Simulation summary

According to r2SCAN+rVV10, TbAgAs₂ (Pnma, orthorhombic) (remark: 4f levels left out) has a calculated E_g of 0.00 eV.
According to r2SCAN meta-GGA, a Sr₂As(101) slab (I4/mmm, tetragonal) has an electron work function of 2.62 eV.